crystal & system & functional & remark & base-10 logarithm of the reaction probability per incident gas molecule at 300 °C, if not blocked by the layer \\
\hline
the reaction MoO2Cl2* → MoOCl2* + O* on Mo(321) precovered with 10.8 H per nm² & 1.11 nm² cell & harmonic transition-state theory on RPBE//rev-vdW-DF2 & the layer rearranges into a higher form than its reference, and a lower one may exist; may be too fast, as any rise to the separated fragments isn't counted & 0.0 \\
reaction NH3* → NH2* + H* on Ru(0001) precovered with 0.6 cymene per nm² & 1.59 nm² cell, cymene: p-cymene & harmonic transition-state theory on r2SCAN+rVV10//rev-vdW-DF2 & the same calculation in rev-vdW-DF2 missed its lab check on clean surfaces' barriers; any barrier to entering the layer is left out & -3.4 \\
the reaction RhCl(PF3)2* → Rh(PF3)2* + Cl* on Rh(111) precovered with 2.5 Cl per nm² & 1.57 nm² cell & harmonic transition-state theory on RPBE//rev-vdW-DF2 & may be too fast, as any rise to the separated fragments isn't counted & 0.0 \\